Formula; Symmetry; System; Functional; Remark; ΔE_sub [eV]
hexagonal GeHf2Sb; P63/mmc, no. 194; Ge-site Ga, substitution level 1/8; HSE06 hybrid DFT; doubtful; 1.0